Simulation summary

Compound	Symmetry	System	Functional	Remark	ΔE_f [eV]
ZrTiSi4	Amm2	neutral zirconium-on-titanium antisite defect, pure-element reservoirs, 30-atom supercell	DFT (LDA)	-	-0.12
LaYTa2O8	P2	neutral O interstitial, 24-atom cell, from the pure elements	DFT-PBE	doubtful: it includes the strain energy of another functional's geometry	1.60